{"formula": "SiO2/Si(110)", "case": "Si dangling bond (backed by two O and one Si) (charge +1; 1.0 Å into the amorphous SiO2 from the interface; nearest its centre are Si at 0.0 Å, O at 1.6 Å and O at 1.6 Å) in a stack", "xc": "PBEsol on HSE06 geometries", "remark": "atoms' shifts narrowly missed their lab check; one small model of the interface", "initial-state Si 2p binding-energy shift caused by the defect (one atom 0.0 Å from the defect's centre) [eV]": 1.97, "initial-state O 1s binding-energy shift caused by the defect (one atom 1.6 Å from the defect's centre, the lower in value of 2 sorts there) [eV]": 1.50, "initial-state O 1s binding-energy shift caused by the defect (one atom 1.6 Å from the defect's centre, the higher in value of 2 sorts there) [eV]": 1.57, "initial-state Si 2p binding-energy shift caused by the defect (one atom 2.3 Å from the defect's centre) [eV]": 1.04, "initial-state Si 2p binding-energy shift caused by the defect (one atom 2.9 Å from the defect's centre) [eV]": 0.81, "initial-state Si 2p binding-energy shift caused by the defect (one atom 3.0 Å from the defect's centre) [eV]": 0.78}